Simulation summary

We ran DFT-r2SCAN on Au5AgSi (space group P4/mmm) and found that its volume is 17.6 Å³ per atom.
We ran DFT-PBEsol on Ga$_{2}$AlPAs$_{2}$ (space group P3m1, No. 156) and found that its hole mass (harmonic mean over directions) is 0.144 m_e, its shear modulus (Hill average) is 44.48 GPa, its Young's modulus (Hill average) is 111.5 GPa, its elastic constant C11 is 143.5 GPa and its elastic constant C12 is 46.39 GPa.